Simulation summary

formula & symmetry & method & result & lab value \\
\hline
LaAlGe & I41md & PBE & mass density 5.58 g/cc; signed distance to the hull of all other phases (positive above) -63 meV/atom; cohesive energy Ec 4.51 eV per atom; density of states at the Fermi level 0.16 per eV per atom & - \\
Pt2TeSeS2 & Pmc21 & r²SCAN+D4 & mass density 8.43 g/cc; signed distance to the hull of all other phases (positive above) 45 meV/atom & - \\
orthorhombic dicalcium germanide & - & HSE06 & calculated electronic band gap 0.74 eV & - \\
perovskite KMgF3 & Pm-3m & r²SCAN & mass density 3.17 g/cc; signed distance to the hull of all other phases (positive above) -24 meV/atom; cohesive energy Ec 4.62 eV per atom & density = 3.15 g/cm³ (perovskite) \\